Calculated properties

The band of the antisymmetric deformation of SiH3 bonded to Si (2 modes per cell) at the reacting site after the step Si2H6(g) → Si2H5* + H* (at an adatom and the nearest rest atom (bare Si and bare Si)) on clean Si(111)-2×2 with adatoms (1.5 nm² supercell) was studied in DFT-PBEsol (remark: not checked against measurements; the product may have lower forms), where its absolute IR intensity A per cell (E-field perpendicular to the surface) equals 42 km/mol.
Within DFT-PBEsol, the band of the O-H stretch of hydrogen-bonded OH bonded to Hf and Si (one mode per cell) at the reacting site before the step O-HfCl3* + H2O → O-HfCl2(OH)* + HCl (earlier: HfCl4 binds at O-H and loses Cl as HCl) on α-cristobalite SiO2(101) with 4.9 single silanols per nm² (1.6 nm² cell) (remark: not checked against measurements) is found to have an absolute IR intensity A per cell (E-field perpendicular to the surface) of 2.2 km/mol.